Al7AuCd16Ag8O32 (C2)
functional: HSE06
calculated band gap: 1.02 eV